DFT results

## HfZrO4 (Pc), C on O's site next to Ti on Hf's site, polar orthorhombic phase, Hf and Zr in alternate (001) planes, charge -2, on the O site with 2 Hf at 2.12 to 2.24 Å and 2 Zr at 2.15 to 2.26 Å, atom: Ti with 1 C at 1.88 Å and 6 O at 2.03 to 2.40 Å, part of the defect
r2SCAN meta-GGA results
Bader charge of Ti (ground state): 2.09 e

## surface-hydroxylated anatase TiO2(001) (4.7 OH_t/nm²), surface Ti atom (bonded to 5 O, and to O of the adsorbate; 1.5 Å below the adsorbate-free surface's top heavy atom) beside adsorbed atomic O, coverage 0.78 per nm²
r2SCAN on r2SCAN+rVV10 geometries results
remark: the real surface's full reconstruction is left out; a bond of the surface opens
Bader charge of Ti (ground state): 2.27 e
Bader charge of Ti (with the core hole, counting its charge): 2.06 e

## iridium (Ir) (Fm-3m), cleavage along a (111) plane doped with Ti at Ir sites, 3.91 Ti per nm² or 1 per 4 primitive cells of the plane, neutral cell, cut between atomic planes 2.22 Å apart, with Ti on the relaxed surface after cleaving
r2SCAN meta-GGA results
Bader charge of Ti: 1.58 e
shortest Ti-Ir distance: 2.718 Å
height of Ti above the outermost host atom: 0.08 Å

## tantalum diboride (TaB2) (P6/mmm), titanium on the tantalum site
r2SCAN meta-GGA results
Bader charge of Ti: 1.49 e
magnetic moment of Ti: 0 μB
relaxation volume: -1.7 Å³
shortest Ti-B distance: 2.41 Å
shortest Ti-Ta distance: 3.09 Å

## pristine C54 TiSi2(001), surface Ti atom (bonded to 8 Si, and to F of the adsorbate; 0.2 Å above the adsorbate-free surface's top heavy atom) beside reacted CF (split into C (on Si and Ti) and F (on Ti)), coverage 0.64 per nm²
r2SCAN on r2SCAN+rVV10 geometries results
remark: the thin slab distorts; the surface is metastable, as it has a lower form; other products may be lower
Bader charge of Ti (ground state): 1.51 e
Bader charge of Ti (with the core hole, counting its charge): 1.09 e